Calculated properties

Compound  Space group  System  Method  Largest paramagnetic-state d-shell local moment at long times [μB]  Maximum short-time (τ = 0) d-shell moment [μB]
RuNbO₄  R3̄m  neutral Nb vacancy, simulation box of 24 atoms  PBEsol+DMFT  0.197  1.378